r2SCAN+rVV10 run on octafluorocyclobutane adsorbed on fluorinated monoclinic HfO2(-111), with 18.3 F per nm², coverage 0.76 per nm², intact (remark: the surface is metastable, as it has a lower form) finished: min. d(F–Hf), adsorbate F to surface Hf = 2.85 Å, largest change in C–F bond distance upon adsorption = 0.025 Å